{"formula": "Hf2I3N3Zr", "sg": "Pmmn", "xc": "r2SCAN+rVV10", "density [g cm⁻³]": 6.70, "decomposition energy ΔEd (compound minus competing phases) [meV per atom]": 1, "atomisation energy per atom [eV per atom]": 5.91}